DFT results

| Crystal | Functional | Remark | Result |
|---|---|---|---|
| BH2Br* dissociation to BH2* + Br* at the (321) surface of molybdenum | harmonic transition-state theory on RPBE//rev-vdW-DF2 | - | log10 of the forward rate constant in s⁻¹ (200 °C) 12.7; log10 of the forward rate constant in s⁻¹ (300 °C) 12.7; log10 of the forward rate constant in s⁻¹ (400 °C) 12.7; log10 of the backward rate constant in s⁻¹ (300 °C, per site at unit coverages) -2.6; log10 of the reaction probability per collision from the gas (300 °C) 0.0 |
| dissociation step *CCHCCHC → *CHCCHC + *C on the (10-11) facet of Ru | harmonic transition-state theory on rev-vdW-DF2 | this method missed its lab check on barriers | log10 of the forward rate constant in s⁻¹ (200 °C) 8.2; log10 of the forward rate constant in s⁻¹ (300 °C) 9.0; log10 of the forward rate constant in s⁻¹ (400 °C) 9.7; log10 of the backward rate constant in s⁻¹ (300 °C, per site at unit coverages) 2.0 |